{"formula": "(010)-oriented scandium oxyorthosilicate surface", "sg": "No. 2", "xc": "DFT (r2SCAN)", "VBM depth below vacuum [eV]": 6.71}
{"formula": "(100)-oriented LiO4PrSi surface", "sg": "No. 82", "xc": "DFT (r2SCAN)", "remark": "4f levels left out", "VBM depth below vacuum [eV]": 6.56}